crystal, space group, system, theory, remark, result
hexagonal Ge2Sb2Te5, P-3m1, "(0001) surface, ending in Te over Sb, from the bulk band edges", HSE06, -, E_vac − E_CBM 4.04 eV
Y3CoSi3, C2/m, "(010) surface, ending in Y3CoSi3 over Y3CoSi3", r²SCAN, -, specific surface energy 1.72 J/m2
Cu3 O4 Si1(114) slab, "I-42m, No. 121", "O-terminated, with 2 Cu beneath and, on the other side, terminated by 2 O, with CuSiO beneath", r²SCAN, -, average surface energy 0.73 J/m2; average isotropic surface stress (positive = tensile) 0.3 N/m
Ca1 P2 Pd2, "I4/mmm, No. 139", Fe at infinite dilution, r²SCAN, it replaces Pd, solution enthalpy at the solid solubility limit 0.41 eV; ΔV -3.8 Å³ per solute atom; solute magnetic moment 2.4 μB